{"formula": "VTiTlO5", "sg": "Pna2_1", "xc": "r2SCAN+U", "total magnetic moment per atom [μB/atom]": 0.00}
{"formula": "Mg4ThAs4", "sg": "R-3m", "xc": "r2SCAN+rVV10", "total magnetic moment per atom [μB/atom]": 0.00}
{"formula": "ZrAl3ZnN5", "sg": "P2_1", "xc": "r2SCAN", "total magnetic moment per atom [μB/atom]": 0.00}
{"formula": "V5MoGe2", "sg": "Amm2", "xc": "r2SCAN", "total magnetic moment per atom [μB/atom]": 0.33}